DFT results

crystal & method & remark & result \\
\hline
S diffusion along the Σ27 (115)[1-10] symmetric tilt grain boundary in fcc Cu & DFT (r2SCAN) & this method missed its lab check & activation energy including any defect formation (along [1-10]) 0.74 eV; activation energy including any defect formation (along [55-2]) 1.13 eV; activation energy in the easiest direction minus the bulk's -0.73 eV; activation energy in the easiest direction minus the bulk's, plus the segregation energy -1.07 eV \\
P diffusion in bulk hcp Ru & DFT (r2SCAN) & this method missed its lab check & activation energy including any defect formation 3.62 eV \\